Simulation summary

crystal & symmetry & system & functional & result \\
\hline
pyrochlore La₂Ti₂O₇ & Fd3̄m & +1% (001) biaxial strain & r2SCAN meta-GGA & lowest zone-center optical phonon frequency (negative if imaginary) -140.3 1/cm \\
Pb2ZrTiO6 & Pmm2 & - & r2SCAN meta-GGA & lowest zone-center optical phonon frequency (negative if imaginary) 30.10 1/cm \\
LiScF₄ & R3̄m & - & DFT (PBE) & lowest zone-center optical phonon frequency (negative if imaginary) -154.7 1/cm; one-third of the trace of the high-frequency dielectric tensor 2.478; mean long-wavelength refractive index 1.574; optical anisotropy Δn (n_e − n_o) 0.028 \\
SiGe & Ama2 & - & DFT (PBEsol) & lowest zone-center optical phonon frequency (negative if imaginary) 64.42 1/cm \\
NbTaTi₂Si₄ & Pmm2 & - & PET-MAD-S 1.6 (machine-learned potential) & lowest zone-center optical phonon frequency (negative if imaginary) 65.11 1/cm \\
CuPt-ordered Ga₂PAs & - & ε_[112̄0] = +0.5%, uniaxial & MACE-MPA-0+D3(BJ) (machine-learned potential) & lowest zone-center optical phonon frequency (negative if imaginary) 72.11 1/cm \\
InBeP & P4/nmm & - & DFT (PBE) & lowest zone-center optical phonon frequency (negative if imaginary) 32.69 1/cm \\
cubic perovskite KNbO₃ & - & ε_[111] = -1.2%, uniaxial & DFT-LDA & lowest zone-center optical phonon frequency (negative if imaginary) -107.1 1/cm \\